When MgPtTeO6 (space group P-31c) is calculated with r2SCAN shifted to the HSE06 gap, the refractive index perpendicular to the c axis at 589 nm is 2.24 and the refractive index n_c at 589 nm is 2.00.

We ran r2SCAN+rVV10 shifted to the HSE06 gap on orthorhombic Rb4AuH3 (space group Pmmm) and found that its refractive index n_a at 589 nm is 1.93, its refractive index along the b axis at 589 nm is 1.90 and its refractive index n_c at 589 nm is 1.88.

We ran r2SCAN+rVV10 shifted to the HSE06 gap on monoclinic GaSbCl6 (space group P2_1/c) and found that its n(589 nm) at 39° from the a axis is 1.85, its principal index of refraction at λ = 589 nm with vibration direction 27° from c is 1.91 and its refractive index along the b axis at 589 nm is 1.97.

When tetragonal In2GeIBrCl2 (space group I4mm) is calculated with r2SCAN+rVV10 shifted to the HSE06 gap, the refractive index perpendicular to the c axis at 589 nm is 2.99 and the refractive index n_c at 589 nm is 3.01.

When monoclinic InNbCl6 (space group C2/m) is calculated with r2SCAN+rVV10 shifted to the HSE06 gap, the principal index of refraction at λ = 589 nm with vibration direction 31° from c is 2.41, the refractive index along the b axis at 589 nm is 2.45 and the n(589 nm) at 48° from the a axis is 2.64.

We ran r2SCAN+rVV10 shifted to the HSE06 gap on orthorhombic Fr2MgTe2 (space group Ibam) and found that its refractive index n_a at 589 nm is 2.22, its refractive index along the b axis at 589 nm is 2.22 and its refractive index n_c at 589 nm is 2.27.

When monoclinic La2NICl2 (space group C2/m) is calculated with r2SCAN+rVV10 shifted to the HSE06 gap, the n(589 nm) at 11° from the a axis is 2.15, the principal index of refraction at λ = 589 nm with vibration direction 38° from c is 2.23 and the refractive index along the b axis at 589 nm is 2.23.

We ran r2SCAN shifted to the HSE06 gap on orthorhombic CsRbPb2F6 (space group Amm2) and found that its refractive index n_a at 589 nm is 1.69, its refractive index along the b axis at 589 nm is 1.69 and its refractive index n_c at 589 nm is 1.67.

We ran r2SCAN shifted to the HSE06 gap on trigonal Ba5Ga6F2 (space group P-3c1) and found that its refractive index perpendicular to the c axis at 589 nm is 4.43 and its refractive index n_c at 589 nm is 4.65.

We ran r2SCAN shifted to the HSE06 gap on orthorhombic BaPr2Ti3O10 (space group Cmcm) and found that its refractive index n_a at 589 nm is 2.20, its refractive index along the b axis at 589 nm is 2.23 and its refractive index n_c at 589 nm is 2.22.

When rhombohedral KAg2AsBr6 (space group R3) is calculated with r2SCAN+rVV10 shifted to the HSE06 gap, the refractive index perpendicular to the c axis at 589 nm is 2.33 and the refractive index n_c at 589 nm is 2.31.

We ran r2SCAN shifted to the HSE06 gap on monoclinic LiNb(PO4)2 (space group C2/m) and found that its principal index of refraction at λ = 589 nm with vibration direction 34° from c is 1.65, its refractive index along the b axis at 589 nm is 1.68 and its n(589 nm) at 17° from the a axis is 1.71.

We ran r2SCAN+rVV10 shifted to the HSE06 gap on triclinic C13H12Br2N2Zn (space group P-1) and found that its n(589 nm) at 7° from the a axis is 1.70, its real part of the refractive index at 589 nm with the electric field 20° off the b axis is 1.92 and its n(589 nm) nearly ⊥ ab is 2.51.

We ran r2SCAN shifted to the HSE06 gap on monoclinic KSbB2O6 (space group Cc) and found that its principal index of refraction at λ = 589 nm with vibration direction 13° from c is 1.63, its refractive index along the b axis at 589 nm is 1.70 and its n(589 nm) at 48° from the a axis is 1.72.

When ε-Ag2V4O11 is calculated with r2SCAN shifted to the HSE06 gap, the refractive index n_c at 589 nm is 2.72, the refractive index along the b axis at 589 nm is 2.74 and the refractive index n at 589 nm for polarisation normal to (100) is 3.02.

We ran r2SCAN shifted to the HSE06 gap on hexagonal La2Ti3O9 (space group P6_3/m) and found that its refractive index perpendicular to the c axis at 589 nm is 1.94 and its refractive index n_c at 589 nm is 2.03.

We ran r2SCAN+U+rVV10 shifted to the HSE06 gap on Cs2NiAuBr6 (space group I4/mmm) and found that its refractive index perpendicular to the c axis at 589 nm is 3.77 and its refractive index n_c at 589 nm is 2.58.

We ran r2SCAN shifted to the HSE06 gap on CeSeF (space group P4/nmm) and found that its refractive index perpendicular to the c axis at 589 nm is 2.67 and its refractive index n_c at 589 nm is 2.34.

When rhombohedral Ra2CdB6O12 (space group R-3) is calculated with r2SCAN shifted to the HSE06 gap, the refractive index perpendicular to the c axis at 589 nm is 1.73 and the refractive index n_c at 589 nm is 1.64.

When monoclinic SrIrF6 (space group C2/m) is calculated with r2SCAN shifted to the HSE06 gap, the principal index of refraction at λ = 589 nm with vibration direction 34° from c is 1.69, the n(589 nm) at 46° from the a axis is 1.79 and the refractive index along the b axis at 589 nm is 1.80.

When monoclinic C13H11CdCl2NO5 (space group P2_1) is calculated with r2SCAN+rVV10 shifted to the HSE06 gap, the refractive index along the b axis at 589 nm is 1.75, the principal index of refraction at λ = 589 nm with vibration direction 33° from c is 1.78 and the n(589 nm) at 47° from the a axis is 1.99.

When Na3Tl3PdO8 (space group R-3m) is calculated with r2SCAN shifted to the HSE06 gap, the refractive index perpendicular to the c axis at 589 nm is 2.45 and the refractive index n_c at 589 nm is 2.16.

When rhombohedral EuCuF6 (space group R-3) is calculated with r2SCAN shifted to the HSE06 gap, the refractive index perpendicular to the c axis at 589 nm is 1.63 and the refractive index n_c at 589 nm is 1.67.

When monoclinic TlGeClF2 (space group P2_1/m) is calculated with r2SCAN+rVV10 shifted to the HSE06 gap, the n(589 nm) nearly ⊥ ab is 1.89, the refractive index along the b axis at 589 nm is 1.94 and the n(589 nm) at 7° from the a axis is 2.13.

When orthorhombic CsPmCdTe3 (space group Cmcm) is calculated with r2SCAN+rVV10 shifted to the HSE06 gap, the refractive index n_a at 589 nm is 2.99, the refractive index along the b axis at 589 nm is 2.68 and the refractive index n_c at 589 nm is 2.91.

When rhombohedral BaPbF6 (space group R-3) is calculated with r2SCAN shifted to the HSE06 gap, the refractive index perpendicular to the c axis at 589 nm is 1.60 and the refractive index n_c at 589 nm is 1.65.

We ran r2SCAN+rVV10 shifted to the HSE06 gap on monoclinic K3Y2UTe6 (space group C2/m) and found that its refractive index along c* at a wavelength of 589 nm is 2.38, its refractive index along the b axis at 589 nm is 2.39 and its refractive index n_a at 589 nm is 2.39.

When C5H3AgO3 (space group P21/c) is calculated with r2SCAN+rVV10 shifted to the HSE06 gap, the refractive index along the b axis at 589 nm is 1.74, the refractive index along c* at a wavelength of 589 nm is 1.94 and the refractive index n_a at 589 nm is 1.96.

We ran r2SCAN shifted to the HSE06 gap on tetragonal Zn(BH4)2 (space group I4_122) and found that its refractive index perpendicular to the c axis at 589 nm is 1.47 and its refractive index n_c at 589 nm is 1.50.

When rhombohedral SrCd3Cl8 (space group R-3m) is calculated with r2SCAN+rVV10 shifted to the HSE06 gap, the refractive index perpendicular to the c axis at 589 nm is 1.84 and the refractive index n_c at 589 nm is 1.80.

We ran r2SCAN shifted to the HSE06 gap on monoclinic Sr2NbN3 (space group C2/c) and found that its refractive index at 589 nm nearly normal to the bc plane is 2.45, its principal index of refraction at λ = 589 nm with vibration direction 7° from c is 2.51 and its refractive index along the b axis at 589 nm is 2.52.

We ran r2SCAN shifted to the HSE06 gap on orthorhombic Rb2Co3S4 (space group Ibam) and found that its refractive index n_a at 589 nm is 2.66, its refractive index along the b axis at 589 nm is 2.57 and its refractive index n_c at 589 nm is 2.14.